Computed values

Task: estimate the optB88-vdW//r2SCAN+rVV10 result for the reaction O-H* + HfCpCl3 → O-Hf(C5H5)Cl2* + HCl (HfCpCl3 = trichloro(cyclopentadienyl)hafnium) at a full inhibitor layer of butanethiol (bound by BuSH + OH* → C4H9S* + H2O; 3.3 per nm²) on amorphous HfO2 surface bearing 6.7 OH groups per nm² (surface cell area 1.19 nm²) (remark: not checked against measurements; from a constrained structure, not a true saddle; one patch of a glass that a learned potential made).
Answer: transition-state energy (relative to the separated reactants) -0.46 eV, activation barrier (from the adsorbed state) 0.99 eV and shift of the transition-state energy by the inhibitor (inhibited less uninhibited surface, each at its best site) 0.73 eV

Task: estimate the RPBE//r2SCAN+rVV10 result for the reaction C2H6ClSi* → CH3* + CH3ClSi* at a full inhibitor layer of dichlorodimethylsilane (bound by SiMe2Cl2 → SiC2H6Cl* + Cl*; 1.7 per nm²) on clean (100) surface of TiN (surface cell area 1.78 nm²) (remark: r2SCAN+rVV10 missed its lab check on layers' densities and losses).
Answer: activation barrier 2.02 eV

Q: What does transition-state theory on optB88-vdW//r2SCAN+rVV10 give for the reaction Ru(tmm)(CO)3 → Ru(CO)3* + tmm* (Ru(tmm)(CO)3 = tricarbonyl(trimethylenemethane)ruthenium) at a full inhibitor layer of benzenethiol (bound by PhSH → C6H5S* + ½ H2; 5.4 per nm²), less one molecule per cell, on Cu (111), bare (1.48 nm² periodic slab, gas held at 10 Pa) (remark: not checked against measurements; a lower path may exist; from a constrained structure, not a true saddle; includes a rearrangement of the surface; the final products' energy is unknown; the inhibitors move aside, over an unknown barrier; the top may be a constrained point on the way into the layer; with estimated vibrations)?
A: The log10 of the net rate per site in s⁻¹, ignoring competing reactions (150 °C) is -48.1, the log10 of the net rate per site in s⁻¹, ignoring competing reactions (250 °C) is -39.2 and the log10 of the net rate per site in s⁻¹, ignoring competing reactions (350 °C) is -33.0.

Q: What does HSE06-D3(BJ)//r2SCAN+rVV10 give for the reaction N-H* + CCTBA → N-Co2(CO)6(C6H10·H)* (with further changes of bonds; CCTBA = dicobalt hexacarbonyl tert-butylacetylene) on amorphous Si3N4, surface groups: 4.3 NH2/nm² + 4.3 NH/nm² (surface cell area 1.16 nm²) (remark: not checked against measurements; its edge-sharing tetrahedra may be unusually reactive; one patch of a glass that a learned potential made; other bonds change too; the slab has a lower form)?
A: The reaction energy (from the separated reactants to the adsorbed products) is -0.43 eV.